DFT results

Formula	System	Theory	ν_min(H) (lowest of 3 modes, fixed host) [1/cm]	Second lowest of the three H normal-mode frequencies in a rigid host [1/cm]	ν_max(H) (highest of 3 modes, fixed host) [1/cm]
interstitial H in the subsurface of Si/Ti-terminated Ti₅Si₃(0001)	most favorable subsurface site in the top 2.15 Å for the most weakly adsorbed atom at a coverage of 10.4 H atoms per nm² (5 per supercell), the rest left on the surface	rev-vdW-DF2	702	770	904